DFT results

At the DFT-PBEsol level, InScNAs (P3m1) (remark: doubtful: it includes the strain energy of another functional's geometry) shows a ΔEf of -0.60 eV atom⁻¹.

According to DFT-PBE, PbHg₃Se₂Te₂ (Pm) has a ΔEf of -0.20 eV atom⁻¹.